compound	symmetry	system	theory	remark	net magnetization [μB/atom]
orthorhombic TiVO4(100)	Cmmm	film 9.7 angstroms in thickness	DFT (PBEsol)	-	0.17
rhombohedral MnBi2Te4	R-3m	2D sheet, layer count 2	DFT (r2SCAN)	-	0.71
tetragonal Na2FeCdAs2(001)	P-4m2	film 14.4 angstroms in thickness	DFT (PBEsol)	-	0.59
monoclinic CoNi6(100)	C2/m	film 14.9 angstroms in thickness	DFT (PBEsol)	-	0.79
rhombohedral RuFeCl6	R3	2D sheet, layer count 2	rev-vdW-DF2	doubtful	0.60
Co2PtNiAl4	Amm2	-	DFT (r2SCAN)	-	0.30
FeSb2	-	(001)-oriented film, thickness t ≈ 8 Å	AM05	-	0.55
cubic MnFePdSi	F-43m	-	RPBE	-	1.24
CsCrCl3	C2/m	-	LDA+U	not the ground state	0.80
orthorhombic MnFe2Ni3(110)	Pmmm	film 8.1 angstroms in thickness	DFT (r2SCAN)	-	1.90
tetragonal MnFePtNi9	P4mm	-	DFT (PBEsol)	-	1.03
tetragonal FeCu(110)	P4/mmm	film 5.2 angstroms in thickness	LDA (VWN)	-	1.41
tetragonal TiFeSb4(100)	I422	film 10.0 angstroms in thickness	DFT (PBE)	-	0.35
MnSe2	Pa-3	(001) surface, 8.7 Å film	DFT-LDA	not the ground state	0.74
tetragonal TiReFeCo(110)	P4mm	film 8.3 angstroms in thickness	DFT (PBEsol)	-	0.37
orthorhombic PdNi(100)	Pmmn	film 6.7 angstroms in thickness	DFT (PBE)	-	0.54
Cu3Au-type VPt3(111)	-	film 4.5 angstroms in thickness	DFT (r2SCAN)	-	0.36
trigonal TiCrSb2(10-10)	P-3m1	film 14.0 angstroms in thickness	DFT (PBEsol)	-	0.62
Fe5Ni2	C2/m	-	DFT (r2SCAN)	-	2.13
tetragonal BaMn2P2(101)	I4/mmm	film 3.6 angstroms in thickness	DFT (PBEsol)	-	1.19
rhombohedral CoNi(11-20)	R-3m	film 6.1 angstroms in thickness	DFT (PBEsol)	-	1.22
L10 MnGa(101)	P4/mmm	film 8.7 angstroms in thickness	DFT (PBEsol)	-	1.44
orthorhombic CrTaO4(100)	Cmmm	film 13.0 angstroms in thickness	DFT (PBE)	-	0.48
CoAg	P4/nmm	(110) surface, 7.7 Å film	DFT (PBEsol)	-	0.86
cubic Fe3Ni	Fm-3m	-	DFT (PBE)	-	2.12
TiO2	-	(001)-oriented film, thickness ≈ 9 Å, Se substituted for the outermost O	DFT-LDA	-	0.07
trigonal Fe2Si(10-10)	P-3m1	film 6.8 angstroms in thickness	DFT (PBE)	-	1.12
rhombohedral TiAl3O6	R3	-	WC	-	0.10
trigonal VSe2	P-3m1	2D sheet, layer count 4	DFT (r2SCAN)	not the ground state	0.34
hexagonal FePd(10-10)	P6_3/mmc	film 7.0 angstroms in thickness	DFT (PBEsol)	-	1.65
tetragonal PrAg2Si2	I4/mmm	-	DFT (PBE)	-	0.45
tetragonal ZrVTe8	P422	-	DFT (PBEsol)	-	0.07